Computed values

Crystal & Space group & Method & Result & measured \\
\hline
Ca1 Li2 S4 Zr1 & C2 & DFT-r2SCAN & theoretical least direct gap 2.12 eV & - \\
PbHB2O4F & P1 & DFT-HSE06 & theoretical least direct gap 6.15 eV & - \\
Hf2 Li1 N3 & C2/m & DFT-HSE06 & theoretical least direct gap 1.90 eV & - \\
Al2 O12 Te1 W2 & Cmm2 & DFT-r2SCAN & theoretical least direct gap 2.27 eV & - \\
K1 O4 Sn1 V1 & Cmcm & DFT-HSE06 & theoretical least direct gap 3.11 eV & - \\
Bi2UO6 & P-3m1 & DFT-HSE06 & theoretical least direct gap 3.11 eV & - \\
I2 Li1 Tl1 & P6$_{3}$/mmc & r2SCAN+rVV10 & theoretical least direct gap 3.08 eV & - \\
Si2AsPCl2 & Pm & DFT-HSE06 & theoretical least direct gap 2.86 eV & - \\
Hf1 Pb1 Se3 & Cmcm & DFT-r2SCAN & theoretical least direct gap 1.42 eV & - \\
Pb4 S1 Te3 & Pm$\bar{3}$m & DFT-HSE06 & theoretical least direct gap 0.34 eV & - \\
Bi1 Br1 Ca4 Se2 & Cmmm & r2SCAN+rVV10 & theoretical least direct gap 0.94 eV & - \\
cristobalite-type BAsO4 & I-4 & DFT-HSE06 & theoretical least direct gap 7.30 eV & - \\
magnesium gallate (MgGa$_{2}$O$_{4}$) & R$\bar{3}$m & DFT-HSE06 & theoretical least direct gap 2.97 eV; density 4.71 g/cm³ & MgGa2O4 (spinel, Fd-3m): density = 5.317 g/cm³ (single crystal, X-ray density) \\
Na2BeZnP2 & Ibam & DFT-HSE06 & theoretical least direct gap 2.12 eV & - \\
Cl3 In1 Sr1 & Cmc2$_{1}$ & DFT-HSE06 & theoretical least direct gap 4.01 eV & - \\
Cd1 Li5 O3 & C2/m & DFT-r2SCAN & theoretical least direct gap 2.67 eV & - \\